{"formula": "Nb₃C₄", "sg": "#71", "case": "cell parameters taken from Nb₃B₄", "xc": "WC", "density of states within about 0.2 eV of the Fermi level [states/eV per atom]": 0.416}